{"compound": "hydroxylated monoclinic ZrO2(-111), with 4.5 bridging OH per nm²", "system": "surface Zr atom (bonded to 6 O and H; 1.6 Å below the adsorbate-free surface's top heavy atom; one of 2 alike) beside intact adsorbed SiH4, coverage 0.75 per nm²", "method": "HSE06 ΔSCF on r2SCAN+rVV10 geometries", "remark": "its lab check passed, but had no case like this; a bond of the surface opens; less sure for a transition metal in a compound", "binding energy offset of the zirconium 3d5/2 photoemission peak from the substrate's own peak [eV]": -0.06}